crystal  space group  case  method  remark  result  measured
IrRhZnSn  F-43m  (110) surface, 11.0 Å film  HSEsol  -  calculated bandgap 0.00 eV  -
tetragonal YMnFeGe2  No. 119  (1 0 0) slab, thickness t = 7.8 Å  HSE06  doubtful: it includes the strain energy of another functional's geometry  E_surf 1.66 J m-2  -
tetragonal Ti2TaSb  No. 131  hafnium substitutional on tantalum (HfTa), 1 of 8 replaced  HSE03  -  electronic density of states near the Fermi level (within about 0.4 eV) 1.090 states/eV per atom  -
Ag2GaBS4  I-4  -  PBEsol  -  calculated minimum direct band gap 1.712 eV  -
Ti5In3  Cmmm  -  rMS-RPBEl  -  electronic density of states near the Fermi level (within about 0.4 eV) 1.163 states/eV per atom  -
rhombohedral CsTlCl2  No. 160  -  PET-OMat-S (machine-learned potential)  -  B_0 15 GPa  -
CoNi2Al2  -  (10-11) thin film, ~9 Å thick, indexed on the ordered crystal's axes  PBEsol  -  WF 4.41 eV  -
CaCu2GeSe4  I-42m  -  LDA  -  direction-averaged hole mass m_h (harmonic mean) 0.688 m_e  -
aluminium  -  (10-11) thin film, ~11 Å thick, outermost Al replaced by Co  HSE06  -  calculated bandgap 0.00 eV  -
hexagonal TiHfZr7  No. 187  -  r2SCAN+rVV10  -  electronic density of states near the Fermi level (within about 0.4 eV) 0.935 states/eV per atom; alloy formation enthalpy from the P6/mmm parent compounds TiZr8 and TiHf8 -16.49 meV atom⁻¹  -
monoclinic Zr5NbBC4  No. 12  -  PBEsol  -  formation enthalpy -0.78 eV/atom  -
trigonal Ba2SeH2  No. 164  (10-11) slab, thickness t = 13.9 Å  HSE06  -  calculated minimum direct band gap 2.772 eV  -
BeGeN2  -  (110) thin film, about 7 Å thick, orientation given in the ordered crystal's axes, with magnesium in place of the outermost beryllium  HSE06  -  conduction band minimum below the vacuum level 2.57 eV  -
Ru5Rh  P-6m2  neutral Ru vacancy (site 1 of 3), 54-atom cell  r2SCAN  -  average outward movement of the atoms coordinating the defect site -0.005 angstrom; largest displacement of a host atom 0.036 angstrom  -
monoclinic calcium wolframate  No. 13  (0 1 0) slab, thickness t = 11.5 Å  PBEsol  -  ionization potential (IP) 7.36 eV  -
orthorhombic Fe3B4  No. 71  carbon substitutional on boron (CB) (9-fold site), 1 of 20 replaced  r2SCAN  -  lattice constant a 2.928 angstrom; cell parameter along the b axis 2.910 angstrom; c-axis lattice parameter 12.71 angstrom; average distance from the dopant site to its 2 nearest neighbors 1.670 angstrom; change in average atomic volume -0.021 %  -
Ti3In  Fm-3m  (110) surface, 9.3 Å film  PBEsol+SOC  doubtful: the cells may differ in a second way, such as a distortion that only some of them made, so their differences needn't come from the stated change  electronic density of states near the Fermi level (within about 0.2 eV) 1.263 states/eV per atom; highest spin magnetic moment among all atomic sites 0.814 μ_B  -
YAP (yttrium monoaluminate)  -  indium substitutional on aluminum (InAl), 12.5% In-doped  r2SCAN+rVV10  -  calculated largest E_g near the Fermi energy 6.272 eV; calculated ε(lowest unoccupied) − ε(highest occupied) 6.272 eV  -
monoclinic Mg8In3  No. 12  -  PET-OMat-S (machine-learned potential)  -  volume 22.9 Å3/atom  -
WZ aluminium arsenide  -  (11-20) slab, thickness t = 6.0 Å  rSCAN  -  conduction band minimum below the vacuum level 4.43 eV  AlAs (zincblende, F-43m): electron affinity = 3.5 eV (298 K)
Au5InGe  P4/mmm  -  HSE06  -  electronic density of states near the Fermi level (within about 0.4 eV) 0.262 states/eV per atom  -
orthorhombic YMoN3  No. 40  -  HSEsol  -  calculated minimum direct band gap 2.310 eV  -
tetragonal SrAg4  No. 139  (1 0 0) slab, thickness t = 4.3 Å  PBEsol  doubtful  electronic density of states near the Fermi level (within about 0.2 eV) 0.206 states/eV per atom  -
tetragonal BeAg2GeO4  No. 82  -  r2SCAN  -  lattice constant a 4.959 angstrom; c-axis lattice parameter 7.680 angstrom  -